First-principles data

crystal  symmetry  case  method  result
dipotassium diselenide (KSe)  P6_3/mmc  -  PBEsol  highest zone-center phonon frequency of the computed cell 252.4 cm⁻¹
calcium acetylide (CaC2)  P4_2/mnm  -  PBEsol  highest zone-center phonon frequency of the computed cell 1907 cm⁻¹
Na2In4I3Cl3  C2  -  PET-OMat-S (machine-learned potential)  highest zone-center phonon frequency of the computed cell 186.9 cm⁻¹
CaZnMg2O4  Pmm2  -  r2SCAN  highest zone-center phonon frequency of the computed cell 579.4 cm⁻¹; mixing energy relative to CaMgO2 and ZnMgO2 in the Pmmn structure 32.69 meV atom⁻¹
In2SSe2  Cm  -  PBEsol  highest zone-center phonon frequency of the computed cell 332.1 cm⁻¹
PtCu3  Pm-3m  -  EAM (force field)  highest zone-center phonon frequency of the computed cell 280.2 cm⁻¹
ZnCdSb2P2  P1  -  MACE-MPA-0 (machine-learned potential)  highest zone-center phonon frequency of the computed cell 332.1 cm⁻¹; mixing energy relative to CdSbP and ZnSbP in the C2 structure 2.669 meV atom⁻¹
Mg3NiO4  Pm-3m  +1.5% axial strain in the [110] direction  r2SCAN  highest zone-center phonon frequency of the computed cell 567.5 cm⁻¹; maximum spin magnetic moment on a single atom 1.575 μ_B; ΔE vs. the undeformed cell 1.988 meV atom⁻¹; stress along the uniaxial loading direction (positive for tension) 4.578 GPa
Ga4PN3  P63mc  -  r2SCAN  highest zone-center phonon frequency of the computed cell 629.8 cm⁻¹; mixing energy relative to GaN and GaP in the P63mc structure 165.0 meV atom⁻¹
CsRb3C4N4  Fmm2  -  MACE-MPA-0 (machine-learned potential)  highest zone-center phonon frequency of the computed cell 2133 cm⁻¹; mixing energy relative to RbCN and CsCN in the Pmmn structure 3.993 meV atom⁻¹
SrCa4Bi2O2  Pmm2  -  HSE06  highest zone-center phonon frequency of the computed cell 432.9 cm⁻¹; mixing energy relative to Sr5Bi2O2 and Ca5Bi2O2 in the P4/mmm structure 9.337 meV atom⁻¹
LuScS2BrCl  Pmm2  -  r2SCAN+D3(BJ)  highest zone-center phonon frequency of the computed cell 357.8 cm⁻¹; mixing energy relative to LuScS2Br2 and LuScS2Cl2 in the Pmm2 structure 4.478 meV atom⁻¹